Simulation summary

| crystal | space group | case | functional | magnetic moment per atom [Bohr magnetons per atom] |
|---|---|---|---|---|
| KTiSe2 | R3m | (11-20) surface, 7.5 Å film | DFT-LDA | 0.22 |